Simulation summary

When ordered Ge$_{0.25}$Si$_{0.75}$O$_2$ (Cmmm) (uniaxial strain ∥ [010]: -2.25%) is calculated with HSE06+D3(BJ), the computed direct band gap is 5.827 eV.

We ran PBE+D3(BJ) on SiSe2 (Ibam) (-3.6% uniaxial strain along [001]) and found that its computed direct band gap is 1.706 eV.